## Ca3LaZn4 [P4/mmm]
DFT-r2SCAN results
saturation magnetic polarisation Js: 0.015 T
spin polarization P at the Fermi energy: 7 %

## manganese copper antimonide (Mn₂Cu₃Sb₄) [P6₃/mmc]
DFT-r2SCAN results
saturation magnetic polarisation Js: 0.42 T
spin polarization P at the Fermi energy: 29 %